According to harmonic transition-state theory on optB88-vdW//rev-vdW-DF2, N2* dissociation to 2 N* on NH/Rh(111) at a coverage of 7.9 NH/nm² (slab cell with a surface area of 1.01 nm²) (remark: the same calculation in rev-vdW-DF2 missed its lab check on clean surfaces' barriers; the layer rearranges into a higher form than its reference, and a lower one may exist) has a log10(k1/s⁻¹), forward step, T = 200 °C of -25.6, a log10(k1/s⁻¹), forward step, T = 300 °C of -19.1, a log10(k1/s⁻¹), forward step, T = 400 °C of -14.5, a base-10 logarithm of the per-site reverse rate constant in s⁻¹ at 300 °C and unit coverages of -1.6 and a log10 γ (reaction probability per gas-phase collision with the surface, no blocking by the layer, 300 °C) of -32.8.
According to harmonic transition-state theory on r2SCAN+rVV10//rev-vdW-DF2, the reaction MoH2Cp2* → MoHCp2* + H* on Mo(110) precovered with 1.7 (Cp) per nm² (slab cell with a surface area of 1.75 nm²) (remark: the same calculation in rev-vdW-DF2 missed its lab check on clean surfaces' barriers; may be too fast, as any rise to the separated fragments isn't counted) has a log10(k1/s⁻¹), forward step, T = 200 °C of 9.0, a log10(k1/s⁻¹), forward step, T = 300 °C of 9.8, a log10(k1/s⁻¹), forward step, T = 400 °C of 10.4 and a log10 γ (reaction probability per gas-phase collision with the surface, no blocking by the layer, 300 °C) of 0.0.
According to harmonic transition-state theory on r2SCAN+rVV10//rev-vdW-DF2, the reaction AlH2F* → AlH2* + F* on Ru(0001) (remark: the same calculation in rev-vdW-DF2 missed its lab check on barriers) has a log10(k1/s⁻¹), forward step, T = 200 °C of -8.5, a log10(k1/s⁻¹), forward step, T = 300 °C of -4.7, a log10(k1/s⁻¹), forward step, T = 400 °C of -2.1, a base-10 logarithm of the per-site reverse rate constant in s⁻¹ at 300 °C and unit coverages of 11.5 and a log10 γ at 300 °C, γ = reaction probability per gas-surface collision of 0.0.
According to harmonic transition-state theory on rev-vdW-DF2, SiCl2I* → SiClI* + Cl* on the Si/Ti-terminated C54-TiSi2(131) surface (lattice parameters a < b < c) (remark: this method missed its lab check on barriers; the saddle is mainly another motion than the bond's breaking; further bonds break past the saddle) has a log10(k1/s⁻¹), forward step, T = 200 °C of 6.9, a log10(k1/s⁻¹), forward step, T = 300 °C of 7.9, a log10(k1/s⁻¹), forward step, T = 400 °C of 8.6 and a base-10 logarithm of the per-site reverse rate constant in s⁻¹ at 300 °C and unit coverages of -2.1.